| compound | space group | case | theory | remark | result |
|---|---|---|---|---|---|
| clean wz-ZnO(10-10) surface | - | C atom (in C9H24HfN3; bonded to 3 H and N; one of 3 alike) of the adsorbed product of the step Hf(NEtMe)4 → Hf(NEtMe)3* + NEtMe*, surface coverage 0.75 nm⁻² | PBEsol ΔSCF on r2SCAN+rVV10 geometries | not checked against measurements; the product may have lower forms | core-level C 1s binding-energy shift (relative to C bonded to 3 H and N in gaseous Hf(NEtMe)4) -0.03 eV |
| Co(tmeda)Cl$_2$* + Al(CH$_3$)$_3$* → Co(tmeda)Cl* + Al(CH$_3$)$_3$Cl* on the Al/Co-terminated CoAl(110) surface | - | tmeda: tetramethylethylenediamine | harmonic transition-state theory on optB88-vdW//rev-vdW-DF2 | the same calculation in rev-vdW-DF2 missed its lab check on barriers; the program warned about an electronic state; only an estimate, as no saddle converged; further bonds break past the saddle | log10 of the forward rate constant in s⁻¹ (200 °C, per site at unit coverages) -4.5; log10 of the forward rate constant in s⁻¹ (300 °C, per site at unit coverages) -1.6; log10 of the forward rate constant in s⁻¹ (400 °C, per site at unit coverages) 0.5; log10 of the backward rate constant in s⁻¹ (300 °C, per site at unit coverages) -6.6 |
| InP | F-43m, No. 216 | 1/2[1-10](111) slip, shuffle set, free-hole concentration of 10×10²⁰ cm⁻³ | r²SCAN | - | slip vector length 4.177 Å |
| the reaction CH3CH(CH3)CH3* → CH3CH(CH2)CH3* + H* on Al/Ir-terminated IrAl(110) | - | - | optB88-vdW//rev-vdW-DF2 | not checked against measurements | reaction energy (each species adsorbed separately) 0.15 eV |